With RPBE//r²SCAN+rVV10, we obtain for the etch step (*N)2Si(OH)2 + H2O(g) + H2O(g) → (*N)Si(OH)3 + *NH + H2O(g) (H2O breaking the Si-N back bond, with a second H2O as the proton's relay; once the site has reacted with 1 H2O) on amorphous Si3N4 functionalized with NH2 (4.3/nm²) and NH (4.3/nm²) (cleavage of the 1.74 Å bond of the Si initially coordinated by O at 1.65 and 1.66 Å and N at 1.74 and 1.74 Å, cell area 1.16 nm²) (remark: not checked against measurements; one patch of a glass that a learned potential made; one site of one small amorphous model; the surface is metastable, as it has a lower form) a combined adsorption energy E_ads of both molecules in the pre-reaction complex (negative if favourable) of -0.33 eV and a reaction energy E_rxn (separated reactants to separated products, best of the sites sampled) of -1.17 eV.
Calculations on the etch step (*Si)2Si(OH)2 + H2O(g) + H2O(g) → (*Si)Si(OH)3 + *SiH + H2O(g) (H2O breaking the Si-Si back bond, with a second H2O as the proton's relay; once the site has reacted with 1 H2O) on Si0.5Ge0.5(100)-(2×1), with one H on each dimer atom (at the Si that starts bonded to O at 1.64, O at 1.65, Si at 2.36 and Si at 2.36 Å, whose 2.36 Å bond breaks, 1.22 nm² cell) with HSE06-D3(BJ)//r²SCAN+rVV10 with a ωB97M-V cluster correction (remark: not checked against measurements; one random arrangement of the alloy) yield a combined adsorption energy E_ads of both molecules in the pre-reaction complex (negative if favourable) of -1.00 eV, a ΣE(isolated products) − ΣE(isolated reactants) of -0.92 eV, an energy of the adsorbed products relative to the separated reactants of -1.22 eV and a desorption energy of the gas-phase product of 0.30 eV.
Calculations on the etch step (*O)3Si(OH) + HF(g) + NH3(g) → (*O)2SiF(OH) + *OH + NH3(g) (HF breaking the Si-O back bond, with NH3 as the proton's relay) on trimethylsilylated amorphous SiO2 (2.1 OSi(CH3)3 nm⁻², 2.1 OH nm⁻²) (at the Si atom initially coordinated to four O atoms at 1.60, 1.61, 1.62 and 1.65 Å, breaking the 1.61 Å bond, 1.45 nm² supercell) with HSE06-D3(BJ)//r²SCAN+rVV10 with a CCSD(T) cluster correction (remark: not checked against measurements; a proton is already shared or passed in the adsorbed state; one patch of a glass that a learned potential made; one site of one small amorphous model) yield a combined adsorption energy E_ads of both molecules in the pre-reaction complex (negative if favourable) of -1.20 eV.
With HSE06-D3(BJ)//r²SCAN+rVV10 with a ωB97M-V cluster correction, we obtain for the etch step (*Si)3Si(OH) + HF(g) + H2O(g) → (*Si)3SiF + H2O(g) + H2O(g) (HF replacing OH, with H2O as the proton's relay) on OH-terminated Si(111) (one OH per top-layer Si) (1.15 nm² slab model) (remark: not checked against measurements) a combined adsorption energy E_ads of both molecules in the pre-reaction complex (negative if favourable) of -1.52 eV, a ΣE(isolated products) − ΣE(isolated reactants) of -0.30 eV, an energy of the adsorbed products relative to the separated reactants of -1.40 eV and an E(both gaseous products desorbed) − E(both adsorbed) of 1.10 eV.